First-principles data

* Y5PdIn4 in P4/mmm, (110) surface, 7.4 Å film: HISS WF 3.7 eV
* TlGaSe2(100) surface in I4/mcm, 4.0-Å-thick slab: SevenNet-0 (machine-learned potential) surface energy per unit area 0.1 J/m²